{"compound": "monoclinic hafnium oxide", "system": "carbon atom occupying an oxygen lattice site adjacent to a carbon atom occupying an oxygen lattice site, charge -1, spin 1/2, on the O site with 4 Hf at a mean 2.20 Å and the O site with 3 Hf at a mean 2.08 Å, about C1 symmetry, nucleus: Hf with 5 O at 2.03 to 2.46 Å and 2 C at 2.12 to 2.17 Å, 2.17 Å from the atom with the most spin", "method": "HSE06", "remark": "hardly checked against measurements for such a metal; the orbital term is left out, and may be large; the isotropic part lacks core polarization", "principal ¹⁷⁷Hf hyperfine value (smallest in size) [MHz]": -12.1, "principal ¹⁷⁷Hf hyperfine value (middle in size) [MHz]": -12.3, "principal ¹⁷⁷Hf hyperfine value (largest in size) [MHz]": -13.6}